compound, space group, case, method, remark, ΔE_overall per atom removed [eV]
F-terminated m-ZrO₂(1̄11) (18.0 F nm⁻²), -, "reaction Zr* + 4 F* + 4 HI(g) → Zr vacancy + ZrI4(g) + 4 HF(g) at a top Zr atom (originally bonded to 6 F; already out on the surface, 6.4 Å from its lattice site), on a reconstructed surface, cell area 1.33 nm²", RPBE//r²SCAN+rVV10, "r2SCAN+rVV10 missed its lab check on which materials etch; the surface has many rebuilt forms, and lower ones may exist; the surface is metastable, as it has a lower form", 2.30
LaCl₃(s), P63/m, etch reaction LaCl3(s) + Hdmae(g) → LaCl2(dmae)(g) + HCl(g) (dmae = 2-dimethylaminoethoxide), RPBE//r²SCAN+rVV10, only r2SCAN+rVV10 has a lab check's verdict, 1.50